Calculated properties

Compound  Space group  Case  Functional  S–Ga bond length at the defect (64-site supercell, single k-point) [angstrom]
CuAu-I ordered InGaAs2  P-4m2  S on As's site next to Zn on Ga's site, In and Ga in alternate (001) planes (the real alloy is mostly random), charge 0, Cs symmetry  HSE06 at r2SCAN's lattice  2.462